With r²SCAN+rVV10, we obtain for tetragonal tin selenide (SnSe) (space group I4/m) an effective mass of electrons in the (001) plane of 0.48 m_e and an electron effective mass along [001] of 0.50 m_e.
Calculations on La2Rh2Zn3 (space group C2/m) with DFT-r2SCAN yield a reflectivity for light of wavelength 450 nm of 50 %, a reflectivity for light of wavelength 550 nm of 52 %, a reflectivity for light of wavelength 633 nm of 52 % and a reflectivity for light of wavelength 650 nm of 52 %.
Calculations on monoclinic Sc3CuSn3 (space group C2/m) with DFT-r2SCAN yield an average volume per atom of 21.8 Å^3/atom.
With DFT-r2SCAN, we obtain for orthorhombic SrAuSn (space group Pnma) a K_0 of 56 GPa.
Calculations on La2Ag3ZnIn4 (space group P-4m2) with DFT-r2SCAN yield an average volume per atom of 24.1 Å^3/atom.
Calculations on monoclinic Ca8Pd2Bi (space group C2/m) with DFT-r2SCAN yield a calcium 3d density of states at the Fermi energy per eV per calcium atom of 0.47, a palladium 4d density of states at the Fermi energy per eV per palladium atom of 0.073, a bismuth 6s density of states at the Fermi energy per eV per bismuth atom of 0.017 and a bismuth 6p density of states at the Fermi energy per eV per bismuth atom of 0.19.
With DFT-r2SCAN, we obtain for Na5SiAs3 (space group P21/c) a number of 3p electrons per silicon atom in filled states of 2.5, a number of 4s electrons per arsenic atom in filled states of 1.7, an occupied As 4s band centre relative to the VBM of -9.73 eV, a number of 4p electrons per arsenic atom in filled states of 4.4 and an occupied As 4p band centre relative to the VBM of -1.59 eV.
Calculations on orthorhombic LaMgGa3 (space group Cmcm) with DFT-r2SCAN yield an elastic stiffness C11 of 104 GPa, an elastic stiffness C12 of 33.8 GPa, an elastic stiffness C13 of 26.1 GPa, an elastic stiffness C22 of 142 GPa, an elastic stiffness C23 of 36.2 GPa and an elastic stiffness C33 of 145 GPa.
With r²SCAN shifted to the HSE06 gap, we obtain for orthorhombic K4BaH6 (space group Cmcm) a long-wavelength limit of the optical refractive index n_∞ of 1.65, an ion-clamped dielectric constant of 2.74, an index of refraction at 589 nm of 1.70, an optical birefringence (λ → ∞) of 0.026, an optical birefringence at 589 nm of 0.029 and a reciprocal dispersive power of 18.
Calculations on rhombohedral KLiPa2S6 (space group R3) with r²SCAN+rVV10 yield a minimum protactinium–sulfur bond distance d_min of 2.62 angstrom, a minimum lithium–sulfur bond distance d_min of 2.77 angstrom and a minimum potassium–sulfur bond distance d_min of 3.04 angstrom.
Calculations on NpGa3 (space group Pm-3m) with DFT-r2SCAN yield a neptunium 6d density of states at the Fermi energy per eV per neptunium atom of 0.42, a neptunium 5f density of states at the Fermi energy per eV per neptunium atom of 0.81, a gallium 4s density of states at the Fermi energy per eV per gallium atom of 0.045 and a gallium 4p density of states at the Fermi energy per eV per gallium atom of 0.19.
With DFT-r2SCAN, we obtain for orthorhombic HoPtGe (space group Pnma) an avg. Bader charge (Ho) of 1.69 e, an avg. Bader charge (Pt) of -1.50 e and an avg. Bader charge (Ge) of -0.19 e.